Computed values

PET-OMat-S (machine-learned potential) run on AlHf2Si2 (Immm) finished: atomic volume = 16.9 Å³/atom
DFT-HSE06 run on Ge2Si5C (Cm), point defect B_{Si} (site 4 of 5), 1 out of 30 finished: substitution energy E_sub = 1.97 eV
DFT-r2SCAN run on Ca2Sr3Sb3 (P6_3/mcm) finished: a = 9.424 Å, unit-cell edge length c = 7.145 Å
DFT-HSE06 run on CdBaO2 (Pnma) finished: theoretical min. direct gap = 2.420 eV
MACE-MPA-0 (machine-learned potential) run on AlCr3Zn2Se8 (R-3m) finished: atomic volume = 21.3 Å³/atom
DFT-HSE06 run on (001) Ti3Sc surface (Pmmn), 15.7-Å-thick slab (remark: doubtful: it includes the strain energy of another functional's geometry) finished: γ_surf = 1.76 J m-2
DFT-HSE06 run on KNa2P (Pmmn), (100) surface, 19.6 Å film finished: theoretical min. direct gap = 0.793 eV
r2SCAN+D3(BJ)-ATM run on NbVO4 (I-4m2), point defect N_{O} (next to 1 Nb and 2 V), 1 out of 20 finished: spin polarisation near the Fermi level = 75.63 %, net μ_spin per cell = 6.553 Bohr magnetons, largest single-site spin moment (m_max) = 1.612 Bohr magnetons
HISS+SOC run on (001) SnS surface (P4/nmm), 23.0-Å-thick slab finished: theoretical min. direct gap = 1.187 eV; vs experimental value: bulk SnS (orthorhombic, Pnma): smallest direct gap 1.3 eV
DFT-r2SCAN run on CsNaMg2Sb2 (P4mm), Sn substituting for Sb (site 2 of 2), 1 in 8 (remark: doubtful) finished: theoretical largest energy gap near the Fermi level = 0.832 eV
DFT-HSE06 run on Hf2ZnN (R-3m), (11-20) surface, 8.0 Å film finished: density of states within about 0.2 eV of the Fermi energy = 0.380 states/eV per atom
DD-r2SCANH run on WZnO4 (P2/c), point defect Si_{W}, 1 out of 4 finished: theoretical energy separation between the highest filled and lowest empty states = 3.257 eV, net μ_spin per cell = 2 Bohr magnetons, largest single-site spin moment (m_max) = 0.787 Bohr magnetons
DFT-r2SCAN run on Ti2RuPt5 (Pbam), neutral Ti vacancy, 32-atom cell, from the pure elements finished: defect formation energy = 4.06 eV
SCAN+rVV10 run on Ca2Pt3PdSi4 (C222), neutral Pd-on-Pt antisite (4-fold site), 30-atom cell, from the pure elements (remark: doubtful: it includes the strain energy of another functional's geometry) finished: defect formation energy = 0.64 eV
vdW-DF-cx run on TlLa2NaTe4 (P2/m), point defect Co_{Tl}, 1 out of 4 (remark: doubtful) finished: theoretical largest energy gap near the Fermi level = 0.376 eV
MS2 run on AlAgNiTa (F-43m), point defect Au_{Ni}, 1 out of 8 finished: density of states within about 0.4 eV of the Fermi energy = 0.516 states/eV per atom
DFT-r2SCAN run on (11-20) Mo6Ta surface (R-3), 5.9-Å-thick slab finished: E_vac − E_F = 4.24 eV
r2SCAN+rVV10 run on Na4InBr5 (I4/m) finished: conduction-band effective mass = 0.43 m_0
DFT-r2SCAN run on NiCo2Mn (P4/mmm) (remark: doubtful: it relaxed to a cell whose proportions differ from the given one's by over 8%) finished: density of states within about 0.4 eV of the Fermi energy = 0.863 states/eV per atom, spin polarisation near the Fermi level = -57.14 %, largest single-site spin moment (m_max) = 3.552 Bohr magnetons
DFT-PBEsol run on (010) InLaO3 surface (P2_1/m), 8.2-Å-thick slab finished: EA = 2.77 eV
DFT-r2SCAN run on Ag3CuNi4Co4Al4 (Immm) (remark: doubtful: it includes the strain energy of another functional's geometry) finished: formation energy from the elements = -0.05 eV atom⁻¹
DFT-r2SCAN run on ceria (CeO2), (111) slab, 15.6-Å-thick slab finished: γ_surf = 0.86 J m-2; vs experimental value: CeO2 (Fm-3m): mean surface energy 0.86 J/m² (surface enthalpy, hydrated surface, averaged over facets, calorimetry on nanoparticles)
DFT-PBEsol run on In2SeS (P2/m) finished: transverse wave speed c_T in a polycrystalline solid = 1.846 km s⁻¹, elastic-constant Debye temperature T_D = 210.5 K
r2SCAN+SOC run on (10-10) Al3CuPd2La3 surface (P-62m), 12.5-Å-thick slab (remark: doubtful: it includes the strain energy of another functional's geometry) finished: γ_surf = 1.15 J m-2